Calculated properties

IrPt4Ni7 (#164), Co replacing Ni (CoNi) (site 1 of 4), with 3.57% cobalt / DFT-PBEsol / lattice parameter a 2.647 angstrom / cell length c 24.82 angstrom / average distance from the dopant site to its 12 nearest neighbors 2.628 angstrom / volume change per atom 0.028 %
SnGe9 (#119), Al replacing Sn (AlSn), 1 out of 5 / PET-OMat-S (machine-learned potential) / substitution energy E_sub -0.13 eV
In2TeMoO8 (#65) / DFT-PBEsol (remark: doubtful) / theoretical energy gap 0.00 eV
C14 Be2W (#194), Cr replacing W (CrW), 1 out of 12 / DFT-PBEsol / density of states within about 0.4 eV of the Fermi energy 0.258 states/eV per atom
(11-20) Na2ScO6I surface (#148), 5.5 Å thick film / HISS / E_vac − E_CBM 3.46 eV
Mg14NiSn (P-6m2), neutral Mg vacancy (next to 10 Mg and 2 Sn), 32-atom cell, from the pure elements / DFT-r2SCAN (remark: doubtful: it includes the strain energy of another functional's geometry) / energy of formation 0.85 eV
(10-10) Ti3Cu4Ge2 surface (#189), 15.9 Å thick film / HISS / density of states within about 0.2 eV of the Fermi energy 0.345 states/eV per atom
MgPb2S2Se (#139) / DFT-r2SCAN / lattice parameter a 4.136 angstrom / cell length c 17.49 angstrom
LaN2 (#139) / DFT-HSE06 / density of states within about 0.4 eV of the Fermi energy 0.473 states/eV per atom
Mg3RhCu2, (110)-oriented slab, thickness ~9 Å, In replacing the outermost Mg atoms / HSEsol (remark: doubtful) / density of states within about 0.2 eV of the Fermi energy 0.292 states/eV per atom
MgHfNi2Bi2 (#122) / rev-vdW-DF2 (remark: doubtful: it includes the strain energy of another functional's geometry) / formation energy from the elements -0.33 eV/atom
Cs2K2HgAs2 (#166), neutral Cs vacancy (VCs), 28-atom supercell, referenced to the pure elements / PET-OMat-S+D3(BJ) (machine-learned potential) / energy of formation 1.45 eV
(11-20) Be2HgZnTe4 surface (#156), 6.3 Å thick film / DFT-r2SCAN / valence band maximum below the vacuum level 5.65 eV
Nb2WMo2S10, two-dimensional crystal / DFT-r2SCAN / WF 6.06 eV
NaCd4P3 (R-3m), (11-20) surface, 4.3 Å film / DFT-HSE06 / E_vac − E_CBM 2.63 eV
In3Ga5P7As (#25), neutral In vacancy (VIn) (site 1 of 3), calculated in a cell of 32 atoms / DFT-r2SCAN (remark: doubtful: the moment doesn't fit the electron count, so bands are partly filled on this k-mesh) / net μ_spin per cell 1.482 Bohr magnetons / largest atomic spin magnetic moment 0.189 Bohr magnetons